Task: estimate the r2SCAN meta-GGA result for UWO4 in P2/c.
Answer: volume 12.8 Å^3/atom